DFT results

amorphous InGaZnO_x (In/Ga/Zn molar ratio 2/1/1), In atom (neighbours O at 2.05, 2.06, 2.10, 2.26 and 2.27 Å; nearest metal Ga at 3.20 Å), pristine, quenched model 1 by r2SCAN (remark: not checked against measurements; a learned potential made the glass) -> In 1s binding energy shift without final-state effects, relative to the In average in the defect-free film 0.14 eV
hcp Ru (11-24)[1-100] symmetric tilt grain boundary containing Co, one segregated atom for every 0.65 nm² of boundary by r2SCAN (remark: not checked against measurements; the host has moments that may be an artifact) -> surface binding energy of the solute relative to a substitutional site in bulk Ru, negative for binding, at the most stable site on either fracture surface -0.98 eV
monoclinic ZrO2 (P21/c), interstitial Fe by HSE06 (remark: a lower state may be missing; this method missed its lab check) -> max. stable charge state q 4 e, lowest stable charge state q -1 e
cyclo[CCCH(O)CHCHCH] adsorbed on Rh(211) by r2SCAN+rVV10//rev-vdW-DF2 (remark: the same calculation in rev-vdW-DF2 missed its lab check; the slab's lower magnetic state isn't used) -> ΔE_form with H2O, CH4 and H2 gases as the energy reference 6.64 eV